Computed values

Formula  Space group  System  Functional  Remark  Result
Er-substituted polar orthorhombic ZrO2 with Er on 6.25% of cation sites and 1.56% of the O sites vacant to compensate it  -  (111) epitaxial film, biaxial strain of 0%, alloy modelled by one Zr30Er2O63 SQS, spatially uniform switching via a tetragonal structure  r²SCAN+rVV10  not checked against measurements  switching barrier 31.8 meV per formula unit; energy of the reversed state relative to the start, with the dopants left in place 12.4 meV per formula unit; spontaneous polarization (half the charge switched along c) 48.3 μC/cm²; spontaneous polarization (normal to the film) 28.1 μC/cm²
gas-phase ion-pair formation e⁻ + SiI(NMe2)2 → SiI(NMe2)⁻ + NMe2⁺ (rearranged) + e⁻  -  -  PBE0-D3(BJ)//ωB97X-D3(BJ)  not checked against measurements  thermochemical threshold energy at 0 K 7.17 eV
hydrogenated amorphous SiC with 42 atomic percent hydrogen (simulated as Si40C44H60)  -  reaction Si-Si + H2S → Si-SH + H-Si of one molecule with one Si-Si bond, at one 2.39 Å bond picked for a low product, with the attacked Si bonded to 2 C and 2 Si, and the leaving Si to 1 H, 2 C and 1 Si at angles of 98°, 116° and 116° to the bond  r²SCAN+rVV10  the glass is a bond-switching model  zero-point correction to the energy of the molecule beside the bond before it reacts (relative to the free gas and the empty glass) 0.08 eV; zero-point correction to the reaction energy (from the free gas and the empty glass) 0.11 eV
hydroxylated monoclinic HfO2(-111) surface (2.3 terminal OH/nm², 2.3 bridging OH/nm²)  -  C atom (in C6H17HfN2; bonded to 3 H and N; one of 2 alike) of the adsorbed product of the step O-Hf(NEtMe)3* → O-HfH(NEtMe)2* + MeN=CHMe (earlier: Hf(NEtMe)4 binds at O-H and loses NEtMe as HNEtMe), at a coverage of 0.76/nm²  HSE06 ΔSCF on r²SCAN+rVV10 geometries  not checked against measurements; the product may have lower forms  core-level C 1s binding-energy shift (relative to C bonded to 3 H and N in gaseous Hf(NEtMe)4, a mean over 4 such atoms) -0.23 eV
a-InGaZnO (In:Ga:Zn = 1:3:6)  -  Zn atom (bonded to 4 O; 3.48 Å from the defect) at interstitial H (charge -1; as a hydroxyl; nearest metals Zn at 2.4 Å, Ga at 2.4 Å, Ga at 2.6 Å, Ga at 2.8 Å and Zn at 3.1 Å)  HSE06 on r²SCAN geometries  such values missed their lab check; a learned potential made the glass; metals trap two of the electrons, and in HSE06 such forms are almost never as stable as charge +1  quadrupole coupling C_Q of ⁶⁷Zn -20.2 MHz
CuAu-type In0.5Ga0.5As  -  Cd replacing Ga, In and Ga in alternate (001) planes (the real alloy is mostly random), charge -1, atom: Ga with 4 As at 2.42 to 2.49 Å, 4.2 Å from the defect  DFT (r2SCAN)  -  Bader charge of Ga (ground state) 0.68 e; change in the Bader charge of Ga (from the perfect crystal) 0.00 e
Mg3CdTe4  P-43m  interstitial W, an ordered alloy  DD-RSH-CAM  a lower state may be missing; a charge may not be stable; this method missed its lab check on levels  zero phonon line (hole capture at charge +1) 1.85 eV; relaxation energy (hole capture at charge +1) 0.73 eV; mean phonon energy (hole capture at charge +1) 15 meV; classical barrier to nonradiative capture (hole capture at charge +1) 0.43 eV; emission peak if radiative (hole capture at charge +1) 1.12 eV; emission width at 300 K (hole capture at charge +1) 0.47 eV
anatase (TiO2)  -  Mg-H pair (Mg_Ti–H_i), charge 0, spin 1/2, about Cs symmetry, nucleus: O with 3 Ti at 1.93 to 1.99 Å, 2.71 Å from the atom with the most spin, mean of 2 alike  hybrid DFT (HSE06)  this charge is never the stable one  principal ¹⁷O hyperfine value (smallest in size) -2.75 MHz; principal ¹⁷O hyperfine value (middle in size) -2.92 MHz; principal ¹⁷O hyperfine value (largest in size) -21.7 MHz; core-polarization part of the isotropic ¹⁷O hyperfine coupling 5.18 MHz
tetragonal HfSiO4  I41/amd  Co replacing Hf, charge 0, spin 5/2, about Cs symmetry, nucleus: O with 1 Si at 1.62 Å, 1 Co at 2.10 Å and 1 Hf at 2.10 Å, 2.1 Å from the atom with the most spin, mean of 2 alike  hybrid DFT (HSE06)  -  isotropic ¹⁷O hyperfine coupling a -10.8 MHz; axial ¹⁷O hyperfine coupling b (A∥ = a + 2b) -4.86 MHz; quadrupole coupling eQVzz/h of ¹⁷O 3.62 MHz; field-gradient asymmetry η 0.25; net spin on the atom (in its Voronoi cell) 0.130 electrons; net s spin on the atom (in its PAW sphere) 0.007 electrons
V_O–2H complex near the GeO2/Ge(001) interface  -  0.4 Å deep in a-GeO2, measured from interface 1  hybrid DFT (HSE06)  one site in one model  net spin moment (charge state +2) 0.00 μB
bare Al(111)  -  N atom (bonded to 2 C and Zr) of intact adsorbed ZrCp(NMe2)3, coverage 0.91 per nm²  r²SCAN ΔSCF on r²SCAN+rVV10 geometries  not checked against measurements; partly dissociated, with a bond stretched by over 18%; the hole is probably overscreened in this small cell; a charge-transfer final state, so the main line may lie higher  core-level N 1s binding-energy shift (relative to N bonded to 2 C and Zr in gaseous ZrCp(NMe2)3, a mean over 3 such atoms, after adding the adsorbate-free surface's work function) -0.41 eV; final-state (screening) part of the N 1s shift (relative to N bonded to 2 C and Zr in gaseous ZrCp(NMe2)3, a mean over 3 such atoms, after adding the adsorbate-free surface's work function) -1.94 eV
the gas-phase dissociative ionization e⁻ + MnCp(CO)(CNMe) → MnCp(CNMe)⁺ + CO + 2 e⁻  -  CNMe: methyl isocyanide  r²SCAN-D4//ωB97X-D3(BJ)  not checked against measurements; a ground state's spin is unsure  thermochemical threshold energy at 0 K 6.88 eV
indium gallium oxide (amorphous, 2 In per 1 Ga)  -  O atom (bonded to 4 In; 2.93 Å from the defect) at an O vacancy holding one H (charge +1; as H on metal; the missing O was bonded to 2 In and 1 Ga; nearest metals Ga at 1.9 Å, In at 2.1 Å, In at 2.7 Å, In at 3.3 Å and In at 3.5 Å)  HSE06 on r²SCAN geometries  such values missed their lab check; a learned potential made the glass  quadrupole coupling C_Q of ¹⁷O 2.07 MHz
O-transfer step from adsorbed CCCHCHO to the Ir(100) surface, CCCHCHO* → CHCHCC* + O*  -  -  optB88-vdW//rev-vdW-DF2  the same calculation in rev-vdW-DF2 missed its lab check  activation barrier from the adsorbed reactant 0.84 eV
hexagonal Zr  P63/mmc  Mn substituting for Zr at the I2 intrinsic stacking fault on (0001)  DFT (r2SCAN)  not checked against measurements  segregation energy (on the site nearest the fault plane, negative if bound) -0.066 eV; segregation energy (on the lowest site near the fault, negative if bound) -0.124 eV
beta-Ga2O3  -  Mg-Mg pair (Mg_Ga–Mg_Ga), charge +1, spin 3/2, on the Ga site with 6 O at a mean 2.00 Å and the Ga site with 6 O at a mean 2.00 Å, about C1 symmetry, nucleus: Ga with 4 O at 1.80 to 1.91 Å, 1.91 Å from the atom with the most spin  PBEsol on HSE06 geometries  the isotropic part lacks core polarization  isotropic ⁶⁹Ga hyperfine coupling a -21.8 MHz; axial ⁶⁹Ga hyperfine coupling b (A∥ = a + 2b) 0.69 MHz